Simulation summary

* NiV2Se4 (C2/m), (010) surface, 5.0 Å film: LDA (remark: doubtful: it includes the strain energy of another functional's geometry) surface energy γ 0.73 J m⁻²
* Co1 Ni2 Pd1(1 0 0) (I-4m2), thickness t = 7.1 Å: PET-OMat-S (machine-learned potential) surface energy γ 2.10 J m⁻²
* Co4 Ni5(1 0 0) (I4/mmm), thickness t = 11.0 Å: r²SCAN surface energy γ 2.55 J m⁻²
* Hf1 Zr2(11-20) (P6/mmm), thickness t = 9.9 Å: HSE12s+SOC (remark: doubtful: it includes the strain energy of another functional's geometry) surface energy γ 2.03 J m⁻²
* TaRuSi (P21/m), (010) surface, 7.4 Å film: HSE06 (remark: doubtful: it includes the strain energy of another functional's geometry) surface energy γ 2.98 J m⁻²
* Co2 La1 Y1(0 1 0) (Amm2), thickness t = 4.0 Å: WC (remark: doubtful: it includes the strain energy of another functional's geometry) surface energy γ 1.45 J m⁻²
* Ag1 Mn1 Se2(11-20) (R3m), thickness t = 3.7 Å: r²SCAN (remark: not the ground state) surface energy γ 0.28 J m⁻²
* Ag1 Al2 V1(1 1 0) (P4/mmm), thickness t = 3.9 Å: HSE06 (remark: doubtful: it includes the strain energy of another functional's geometry) surface energy γ 1.49 J m⁻²
* LiCrSe2 (R-3m), (11-20) surface, 7.3 Å film: GGA-PBEsol surface energy γ 0.84 J m⁻²
* Co3 Sc2 Zr1(1 1 0) (P4/mmm), thickness t = 8.8 Å: HSEsol (remark: doubtful: it includes the strain energy of another functional's geometry) surface energy γ 2.04 J m⁻²
* Al2 In2 N3 P1(11-20) (P3m1), thickness t = 8.5 Å: TM (remark: doubtful: it includes the strain energy of another functional's geometry) surface energy γ 0.53 J m⁻²
* N4 Sc4 Ti1(1 0 0) (I4/m), thickness t = 13.9 Å: GGA-PBEsol surface energy γ 2.00 J m⁻²
* Co1 Ga1 Y1(10-10) (P-62m), thickness t = 11.9 Å: HSE12s (remark: doubtful: it includes the strain energy of another functional's geometry) surface energy γ 1.49 J m⁻²
* Ga4 La1 Ti2(1 0 0) (I4/mmm), thickness t = 3.4 Å: r²SCAN surface energy γ 1.56 J m⁻²
* Mg8Bi (I4/mmm), (100) surface, 4.9 Å film: WC (remark: doubtful: it includes the strain energy of another functional's geometry) surface energy γ 0.88 J m⁻²
* Ca1 Ge1 Sr1(1 1 0) (F-43m), thickness t = 7.8 Å: r²SCAN surface energy γ 0.71 J m⁻²